First-principles data

formula & system & functional & remark & stable charge with the Fermi level at the VBM of amorphous ZrO2 [e] & stable charge with the Fermi level at the CBM of amorphous ZrO2 [e] \\
\hline
O-deficient site (V_O) with added H close to the a-ZrO$_{2}$/a-Al$_{2}$O$_{3}$ interface & 0.6 angstroms inside the ZrO$_{2}$ (amorphous) from interface 1 & HSE06 & one site in one model; shallow levels aren't counted; the passivant doesn't stay bonded at the defect; a nearby site is lower; a lower state of another sort isn't counted; includes a wider rearrangement of the stack; its depth differs with its charge & 3 & -1 \\